OH-terminated α-cristobalite SiO2(101) with 4.9 single Si-OH groups per nm², band of the bend of OH bonded to Si (mixed with the Si-O stretch of OH bonded to Si; motion of the slab's own bonds; 2 modes per cell) at the reacting site before the step Ru(chd)(CO)3 → Ru(chd)(CO)2* + CO (chd = 1,3-cyclohexadiene), lateral cell size 1.6 nm² | PBEsol (remark: not checked against measurements) | infrared intensity (per cell, field normal to the surface) 25 km/mol